First-principles data

Ga2ZnNi2 in #164
functional: r²SCAN
magnitude of e²qQ/h at the Ga site: 35.1 MHz
highest Ga NQR frequency: 17.6 MHz

SnInCa4N2 in #38
functional: r²SCAN
K_0: 53 GPa

C15 ZrFe2 in Fd-3m
functional: r²SCAN
EFG tensor eigenvalue V_zz for Zr: 0.00 ×10²¹ V/m²
EFG tensor eigenvalue V_zz for Fe: -5.16 ×10²¹ V/m²
EFG asymmetry parameter η at the Fe site: 0.00

YLa3Tl4S8 in #166
functional: r2SCAN+rVV10
ΔE_f: -1.73 eV atom⁻¹

Y4Au3Si in Pmm2
functional: r²SCAN
imaginary part of the interband dielectric function at 0.5 eV: 71
imaginary part of the interband dielectric function at 0.75 eV: 36
imaginary part of the interband dielectric function at 1 eV: 25
imaginary part of the interband dielectric function at 1.25 eV: 25
imaginary part of the interband dielectric function at 1.5 eV: 24
imaginary part of the interband dielectric function at 2 eV: 13

ZrCe2S5 in #62
functional: r²SCAN
ΔE_f: -2.23 eV atom⁻¹

SnGaNb6 in #38
functional: r²SCAN
K_0: 169 GPa

Ca2Rh3PdGe4 in P-4m2
functional: r²SCAN
Ca 3d PDOS at E_F (states/eV/Ca atom): 0.44
Rh 4d PDOS at E_F (states/eV/Rh atom): 0.70
Pd 4d PDOS at E_F (states/eV/Pd atom): 0.41
Ge 4s PDOS at E_F (states/eV/Ge atom): 0.056
Ge 4p PDOS at E_F (states/eV/Ge atom): 0.55

PtCo3Sc4 in #47
functional: r²SCAN
magnetization: 0.10 T
P(E_F): 44 %

Ca3IrC3N3 in #176
functional: r²SCAN
elastic constant C11: 112 GPa
elastic constant C12: 77.1 GPa
elastic constant C13: 34.7 GPa
elastic constant C33: 140 GPa
elastic constant C44: 21.7 GPa

AlZn4Cu7 in #2
functional: r²SCAN
elastic constant C45: 9.3 GPa
elastic constant C46: 12.4 GPa
elastic constant C56: -5.9 GPa

C6H5N3O in #14
functional: r2SCAN+rVV10 shifted to the HSE06 gap
static index of refraction (electronic only): 1.83
clamped-ion dielectric permittivity ε(∞): 3.35
refractive index at 589 nm: 1.89
Δn(λ → ∞): 0.150
optical birefringence at 589 nm: 0.157
Abbe number: 18